DFT results

Mg on the Si site complexed with an interstitial O atom in 4H-silicon carbide (space group P63mc, hexagonal) (4H polytype, charge +1, spin 1/2, on the quasi-cubic site of Si, about C1 symmetry, nucleus: C with 4 Si at 1.87 to 1.90 Å, 2.85 Å from the atom with the most spin) was studied in DD-PBE0 on HSE06 geometries, where its carbon-13 contact hyperfine coupling equals 11.7 MHz, its ¹³C anisotropic hyperfine parameter b (A∥ = a + 2b) equals 7.23 MHz and its integrated spin magnetization in the atom's Voronoi volume equals 0.065 electrons.